HSE06@PBE predicts that the (11-20) surface of PbSnTe2 in R-3m (8.9 Å film) has a theoretical smallest direct gap of 1.017 eV.
WC gives a tetragonal tin monophosphide(110) slab (10.8 Å thick film) a theoretical band gap of 0.0 eV.
PBEsol predicts that the (111) surface of L12 Fe3Pt in Pm-3m (8.5 Å film) has a work function of 5.0 eV.
HSE06@PBE gives K2NiF4-type barium orthoplumbate a theoretical smallest direct gap of 3.189 eV.